{"formula": "Ge2SSe", "sg": "Pmc21", "case": "-1.5% biaxial strain in the (001) plane", "xc": "rev-vdW-DF2", "longest S–neighbour distance in the first coordination sphere [angstrom]": 2.477, "(001) out-of-plane strain [%]": 0.474}
{"formula": "Na6AsPS4Se4", "sg": "P1", "case": "+0.5% biaxial strain in the (001) plane", "xc": "DFT (PBEsol)", "longest S–neighbour distance in the first coordination sphere [angstrom]": 2.200, "(001) out-of-plane strain [%]": -0.427}
{"formula": "NbW3S2Se6", "sg": "Cm", "case": "(001) biaxial strain, ε = -0.8%", "xc": "PBE+D3(BJ)", "longest S–neighbour distance in the first coordination sphere [angstrom]": 2.452, "(001) out-of-plane strain [%]": 0.299}
{"formula": "SnS (tin(II) sulfide)", "sg": "Pnma", "case": "(100) biaxial strain, ε = +3%", "xc": "DFT (PBEsol)", "longest S–neighbour distance in the first coordination sphere [angstrom]": 2.684, "(100) out-of-plane strain [%]": -2.013}
{"formula": "W2Mo2S7Se", "sg": "Cm", "case": "(100) biaxial strain, ε = +2.4%", "xc": "PBE+D3(BJ)", "longest S–neighbour distance in the first coordination sphere [angstrom]": 2.428, "(100) out-of-plane strain [%]": -0.788}
{"formula": "CuBiS2", "sg": "Pnma", "xc": "DFT (PBE)", "longest S–neighbour distance in the first coordination sphere [angstrom]": 2.604}
{"formula": "SrCuOS", "sg": "Pm", "case": "-2% strain applied along the [100] axis", "xc": "DFT (LDA)", "longest S–neighbour distance in the first coordination sphere [angstrom]": 2.571, "average transverse strain [%]": 0.785}
{"formula": "ordered As2Se0.5S0.5", "sg": "Pc", "case": "pressure: 1 GPa", "xc": "r2SCAN+D3(BJ)", "longest S–neighbour distance in the first coordination sphere [angstrom]": 2.228, "volumetric change [%]": -2.810}
{"formula": "orthorhombic GeS", "sg": "Pnma", "case": "-1% biaxial strain in the (100) plane", "xc": "rev-vdW-DF2", "longest S–neighbour distance in the first coordination sphere [angstrom]": 2.464, "(100) out-of-plane strain [%]": 0.310}